RbVCoH<sub>6</sub> in C2/m, No. 12; r2SCAN (remark: the magnetic order is undecided); net moment 0.02 μB per atom
SnCl2 in P21/c; r2SCAN+rVV10; net moment 0.00 μB per atom
ZrNi4Si3 in P4/mmm; r2SCAN; net moment 0.00 μB per atom
CoOsSb<sub>4</sub> in C2/m, No. 12; r2SCAN; net moment 0.00 μB per atom
Ni3O4(OH)2 in P-1; r2SCAN; net moment 0.00 μB per atom
NaAuI<sub>4</sub> in F222, No. 22; PBE; net moment 0.00 μB per atom
Cs<sub>4</sub>Sn<sub>5</sub> in I4, No. 79; r2SCAN+rVV10; net moment 0.00 μB per atom
Ba2PtPo6 in Fm-3m; r2SCAN+rVV10; net moment 0.00 μB per atom
Fe<sub>3</sub>CoB<sub>8</sub> in Pm, No. 6; r2SCAN; net moment 0.08 μB per atom
LiNi<sub>2</sub>F<sub>6</sub> in P4<sub>2</sub>/mnm, No. 136; r2SCAN; net moment 0.00 μB per atom
V<sub>3</sub>NiSb<sub>4</sub> in Cmcm, No. 63; r2SCAN; net moment 0.00 μB per atom
Al<sub>3</sub>B<sub>2</sub>P<sub>5</sub>O<sub>20</sub> in P1, No. 1; r2SCAN; net moment 0.00 μB per atom
SrLaTcN<sub>4</sub> in P2<sub>1</sub>/c, No. 14; r2SCAN+rVV10; net moment 0.00 μB per atom
LiNb<sub>2</sub>Se<sub>4</sub> in P-3m1, No. 164; r2SCAN+rVV10; net moment 0.00 μB per atom
BaLa2FeS5 in I4/mcm; PBE; net moment 0.00 μB per atom
Ca<sub>2</sub>ZnAl<sub>3</sub> in P6<sub>3</sub>/mmc, No. 194; r2SCAN; net moment 0.00 μB per atom
BaPbI<sub>2</sub>F<sub>2</sub> in P4/nmm, No. 129; HSE06+D3; net moment 0.00 μB per atom
Nb<sub>5</sub>GeB<sub>2</sub> in I4/mcm, No. 140; r2SCAN; net moment 0.00 μB per atom
Re3PtB5 in P3m1; PBE; net moment 0.00 μB per atom
NaBaFeRhO6 in R3; r2SCAN+U (remark: the magnetic order is undecided); net moment 0.00 μB per atom
Er<sub>2</sub>Ir<sub>5</sub>B<sub>4</sub> in Fmmm, No. 69; PBE (remark: 4f moments left out); net moment 0.00 μB per atom
K3Cu8S6 in C2/m; r2SCAN; net moment 0.00 μB per atom
Mn<sub>3</sub>Pb<sub>2</sub> in Ibam, No. 72; r2SCAN (remark: the magnetic order is undecided); net moment 0.00 μB per atom
NpCu2Ge2 in I4/mmm; PBE; net moment 0.00 μB per atom